DFT results

Q: What does RPBE//rev-vdW-DF2 give for the reaction CH3CH2OH* → CH3CH2O* + H* on Ru(0001) precovered with 1.3 cod per nm² (1.59 nm² cell, cod: 1,5-cyclooctadiene)?
A: The transition-state energy relative to the separately adsorbed products is 1.24 eV.

Q: What does r2SCAN+rVV10//rev-vdW-DF2 give for AlH(CH3)2_ads → AlH(CH3)_ads + CH3_ads on the Al/Ni-terminated (110) face of NiAl (areal density of preadsorbed Ni = 22.4 nm⁻²) (A = 0.94 nm²) (remark: the same calculation in rev-vdW-DF2 missed its lab check on clean surfaces' barriers; may include the slab's own magnetism; an adsorbed state may be short-lived; the surface itself rearranges; the program warned about an electronic state; the layer rearranges into a lower form than its reference)?
A: The transition-state energy relative to the separately adsorbed products is 0.52 eV.